Calculated properties

| formula | symmetry | case | method | result |
|---|---|---|---|---|
| NbWSi4 | P21/m | (010) surface, 6.9 Å film | DFT (PBE) | density of states N(E) averaged over approximately E_F ± 0.2 eV 0.652 states/eV per atom |
| WC-type MoN | P6̄m2, No. 187 | - | DFT-LDA | density of states N(E) averaged over approximately E_F ± 0.2 eV 0.532 states/eV per atom; avg. Fermi velocity v_F 6.367 10⁵ m/s |
| TiMo₃C₂N₂(112̄0) surface | P3̄m1, No. 164 | 7.1 Å thin film | r2SCAN meta-GGA | density of states N(E) averaged over approximately E_F ± 0.2 eV 0.550 states/eV per atom |
| Nb₄C₂PS(112̄0) surface | P6̄m2, No. 187 | 8.3 Å thin film | DFT (PBE) | density of states N(E) averaged over approximately E_F ± 0.2 eV 0.619 states/eV per atom |